| crystal | theory | work of separation [J/m²] | shortest distance across [Å] | interface dipole [eV] |
|---|---|---|---|---|
| cubic NaBr(100)/rhombohedral NaInSe2(10-14) | r2SCAN+rVV10 | 0.511 | 2.92 | -0.188 |